Simulation summary

1. tetragonal BaAu<sub>2</sub>Se<sub>2</sub> in I4/mmm: WC stiffness matrix element C44 12.57 GPa, VRH Poisson's ratio 0.375, speed of sound (longitudinal, polycrystalline) 3.115 km/s, polycrystalline transverse sound velocity 1.394 km/s, elastic Debye temperature θ<sub>D</sub> 162.2 K
2. rhombohedral ordered Ga<sub>0.5</sub>Al<sub>0.5</sub>Sb in R3m: PET-OMAD-S+D3(BJ) (machine-learned potential) stiffness matrix element C44 24.56 GPa, VRH Poisson's ratio 0.282, H<sub>V</sub> (empirical estimate) 4.210 GPa, speed of sound (longitudinal, polycrystalline) 4.256 km/s, polycrystalline transverse sound velocity 2.345 km/s, elastic Debye temperature θ<sub>D</sub> 256.7 K [experiment: Ga0.5Al0.5Sb (alloy, F-43m): Knoop hardness 335 kgf/mm² (polycrystal)]
3. hexagonal indium monophosphide in P6<sub>3</sub>mc, on the lattice of InAs: DFT (LDA) (remark: doubtful) stiffness matrix element C44 25.33 GPa, VRH Poisson's ratio 0.193, speed of sound (longitudinal, polycrystalline) 4.254 km/s, polycrystalline transverse sound velocity 2.623 km/s, elastic Debye temperature θ<sub>D</sub> 284.9 K [experiment: InP (zincblende, F-43m): Poisson's ratio 0.369 (single crystal, 300 K, stress and transverse strain within {111} plane, from measured elastic constants, ultrasonic wave velocities); unstrained InP (F-43m): longitudinal speed of sound 5.13 km/s, transverse speed of sound 3.1 km/s, Debye temperature 425 K]
4. rhombohedral GdGa<sub>2</sub>AlO<sub>6</sub> in R3: MACE-MPA-0 (machine-learned potential) stiffness matrix element C44 61.59 GPa, VRH Poisson's ratio 0.307, speed of sound (longitudinal, polycrystalline) 6.290 km/s, polycrystalline transverse sound velocity 3.316 km/s, elastic Debye temperature θ<sub>D</sub> 501.5 K